Calculated properties

Compound  Space group  System  experiment  Method  Remark  Formation energy [eV/atom]
ordered Sn1.5Ge0.5SiN4  Pm, No. 6  -  -  SevenNet-l3i5 (machine-learned potential)  -  -0.2
ScTi3N4  Cmmm, No. 65  -  -  RPBE  doubtful: it includes the strain energy of another functional's geometry  -1.8
In5GaTe2Se4  -  nanosheet  -  AM05  -  -0.5
HfZr4TiN6  Cm, No. 8  -  -  r²SCAN+SOC  doubtful: it includes the strain energy of another functional's geometry  -1.9
LaMn2Si2  I4/mmm, No. 139  -  -  revPBE  doubtful: it includes the strain energy of another functional's geometry  -0.5
ordered CdSe0.2Te0.8  R3m, No. 160  -  -  SevenNet-l3i5 (machine-learned potential)  -  -0.5
CaZn5  P6/mmm  -  formation enthalpy = -138.1 kJ/mol, or -0.2386 eV/atom (ξ)  PBEsol  -  -0.2
TiTa7Al2C6  P3m1, No. 156  -  -  PBEsol  -  -0.7
ZrVSe4  Pc  -  -  r²SCAN  doubtful: it includes the strain energy of another functional's geometry  -1.0
MgCu2TiO4  C2/m, No. 12  -  -  MACE-MPA-0 (machine-learned potential)  -  -2.1
scheelite-type lead tungstate  -  -  formation enthalpy = -1121 kJ/mol (298 K)  PBE  -  -2.0
ordered AlIn0.5Ga0.5O3  R3, No. 146  -  -  PBEsol  -  -2.4
ordered Sn0.5Si0.5O2  C2221, No. 20  -  -  PBEsol  -  -2.1
W2Mo2STe7  Pm  -  -  PBE+D3(BJ)  -  -0.3
SnCSi4  P1, No. 1  -  -  PBE  doubtful: it includes the strain energy of another functional's geometry  0.2
GeLu2TiO6  R3, No. 146  -  -  RPBE  doubtful: it includes the strain energy of another functional's geometry  -2.7
boron nitride  Fmm2, No. 42  nanosheet, 1 layer  -  LDA  doubtful: it includes the strain energy of another functional's geometry  -1.5
Ga3As2Sb  Imm2, No. 44  -  -  r²SCAN  doubtful: it includes the strain energy of another functional's geometry  -0.4
Pt6GeGa2  P-6, No. 174  -  -  LDA  doubtful: it includes the strain energy of another functional's geometry  -0.4
GdAlO3  R-3c  -  GdAlO3 (perovskite, Pnma): formation enthalpy = -1785 kJ/mol (298 K)  MACE-MPA-0 (machine-learned potential)  -  -3.4
Fe3CoNi2  C2/m, No. 12  -  -  PBE  -  0.0
ordered In0.5GaAl0.5O3  Cm, No. 8  -  -  PBE  doubtful: it includes the strain energy of another functional's geometry  -2.1
ordered Sr0.5Ca0.5MgO4  P-1, No. 2  -  -  MACE-MPA-0 (machine-learned potential)  -  -1.9
CrFeBr6  R3, No. 146  -  -  MACE-MPA-0 (machine-learned potential)  not the ground state; doubtful: it includes the strain energy of another functional's geometry  -0.7